Calculated properties

1. thortveitite-type In2Ge2O7 [C2/m], (110) surface, 5.2 Å film: DFT (PBEsol) ionization energy 7.5 eV
2. SiC [P63/mmc], neutral C-site vacancy, simulation box of 48 atoms: DFT (PBE) mean outward NN displacement Δr around the defect 0.060 angstrom, maximum atomic displacement in the host lattice 0.060 angstrom
3. Ni3Fe2 [C2/m], (1 0 0) face, 7.1 Å thick film: r2SCAN meta-GGA work function Φ 4.3 eV
4. AlHfN [Pmn21], C dopant on a N site, x_C = 12.5%: DFT (PBEsol) average DOS within approximately ±0.4 eV of the Fermi level 0.202 states/eV per atom
5. Ca2P [R-3m]: PET-MAD-S 1.6 (machine-learned potential) ΔEf -1.0 eV atom⁻¹
6. Au2In3Sb [R3m], Cd substituting for Au (next to 5 In and 3 Sb), 1 in 8: DFT (PBEsol) average DOS within approximately ±0.4 eV of the Fermi level 0.362 states/eV per atom
7. Co, slab model of the (0001) surface, ~12 Å thick, outermost Co replaced by Rh: DFT-LDA net spin moment 1.2 μ_B/atom
8. AuCuIn8 [C222]: DFT (PBE) volume per atom 25 Å³/atom
9. GaBNP [R3m], (11-20) face, 6.4 Å thick film: PET-OMAD-S+D3(BJ) (machine-learned potential) specific surface energy 1.8 J/m^2
10. Cs2NiO2 [I4/mmm], (110) surface, 6.2 Å film: DFT (PBEsol) net spin moment 0.4 μ_B/atom
11. IrCdSr3O6 [R-3c]: DFT (PBE) maximum local spin moment 0.526 μB
12. VIr3 [I4/mmm], Au substituting for Ir (site 2 of 2), 1 in 24: DFT (PBEsol) substitution energy 1.1 eV
13. TiS, slab model of the (11-20) surface, ~8 Å thick, outermost S replaced by Se: DFT (PBE) ⟨dNN⟩ 2.463 angstrom, vertical distance between the top and bottom atoms 7.215 angstrom, distance from a substituted site to the nearest host atom in the film 2.552 angstrom
14. Al3Cu2 [P-3m1], (0001) face, 5.1 Å thick film: revPBE work function Φ 4.3 eV
15. SnCdSrH2 [P3m1], (11-20) face, 7.1 Å thick film: DFT-LDA ionization energy 4.6 eV
16. TiMoN [I41md]: DFT (PBEsol) volume per atom 12 Å³/atom
17. CdCl2-type CoCl2, atomically thin sheet, 2L: HSE03 maximum local spin moment 2.686 μB
18. AlGa2P2As [Cm], (0 1 0) face, 5.9 Å thick film: DFT (PBEsol) specific surface energy 0.9 J/m^2
19. Ta2O2F3 [C2/c], neutral F vacancy (site 1 of 2), 28-atom cell: r2SCAN+SOC (remark: doubtful) average DOS within approximately ±0.4 eV of the Fermi level 0.381 states/eV per atom
20. SnZr2SiO8 [I-4m2]: SevenNet-0 (machine-learned potential) elastic stiffness coefficient c44 37.70 GPa, VRH Poisson's ratio 0.352, longitudinal wave speed cL in a polycrystal 7.221 km s⁻¹, polycrystalline transverse sound velocity 3.446 km s⁻¹, Debye characteristic temperature from elastic data 496.9 K
21. Al3GaO6 [R-3], (11-20) face, 4.8 Å thick film: DFT (PBE) ionization energy 6.9 eV
22. Zn2Hg2CdTe5 [Imm2], (0 1 0) face, 4.5 Å thick film: r2SCAN meta-GGA ionization energy 5.3 eV
23. HgCdSTe [R3m]: MACE-MPA-0 (machine-learned potential) elastic stiffness coefficient c44 11.30 GPa, VRH Poisson's ratio 0.343, longitudinal wave speed cL in a polycrystal 2.991 km s⁻¹, polycrystalline transverse sound velocity 1.461 km s⁻¹, Debye characteristic temperature from elastic data 154.1 K
24. In3P2As [Imm2], (100) surface, 4.2 Å film: PBE0 calculated electronic band gap 3.1 eV
25. SnGeO2 [P4/nmm], neutral O-site vacancy (next to 4 Ge), simulation box of 32 atoms: r2SCAN+rVV10 mean outward NN displacement Δr around the defect 0.004 angstrom, maximum atomic displacement in the host lattice 0.077 angstrom
26. cassiterite (SnO2), Bi dopant on a Sn site, (001)-oriented, in-plane biaxial strain of +3%, 1 of 8 sites doped: DFT-LDA a-axis lattice constant 4.872 angstrom, average distance from the dopant site to its 6 nearest neighbors 2.177 angstrom, relative change in mean atomic volume 1.833 %
27. NiRuGeSi [Pmn21]: r2SCAN meta-GGA a-axis lattice constant 3.095 angstrom, cell parameter along the b axis 5.510 angstrom, c 6.290 angstrom, volumetric mass density 8.064 g cm⁻³, ⟨dNN⟩ 2.362 angstrom, minimum interatomic distance 2.331 angstrom
28. NaCl-type SnTe, (1 1 0) face, 6.8 Å thick film: DFT (PBE) ⟨dNN⟩ 3.117 angstrom, slab thickness d between the centres of the outermost atoms 4.349 angstrom, minimum interatomic distance 3.092 angstrom
29. Li4Ca4SbPAs2 [Fmm2]: PET-OMAD-S (machine-learned potential) bulk modulus B0 41 GPa
30. MoW2Nb2S10 [Cm]: MACE-MPA-0 (machine-learned potential) (remark: doubtful: it includes the strain energy of another functional's geometry) ΔEf -0.9 eV atom⁻¹
31. GaN [R-3m], (11-20) face, 6.3 Å thick film: PBE+D3(BJ) (remark: doubtful: it includes the strain energy of another functional's geometry) specific surface energy 1.9 J/m^2
32. K2PtC2 [P-3m1], B substituting for C, 8.33% B: DFT (PBEsol) (remark: doubtful) net μ_spin per cell 1 μB, maximum local spin moment 0.259 μB